When Ru on the Si site in zincblende GeSi (space group F-43m, #216) (ordered structure, neutral defects at 1 × 10²⁰ cm⁻³, 300 K, RTA) is calculated with PBEsol (partly with r²SCAN force constants) + T-matrix and Boltzmann transport (remark: the same calculation in r2SCAN missed its lab check; from a small supercell, whose images affect the defect strongly; the real, disordered material conducts heat much less well), the phonon frequency at 50% thermal conductivity accumulation is 1.3 THz and the mean free path below which phonons carry 50% of the heat is 720 nm. We ran DFT-r2SCAN on the coincidence interface of Ir(111) with β-Si3N4(0001) (periodic interface cell with 25:3 surface cells, 30° between the lattices, Si<sub>3</sub>N<sub>4</sub> strain 3.2% × 3.2%) (remark: this method missed its lab check; an idealized interface) and found that its adhesion energy is 2.36 J/m².